(110) Ag4CuZn5 surface (P4/mmm), 8.4 Å slab | hybrid DFT (HSE06) (remark: doubtful) | DOS within ~0.2 eV of EF: 0.184 states/eV per atom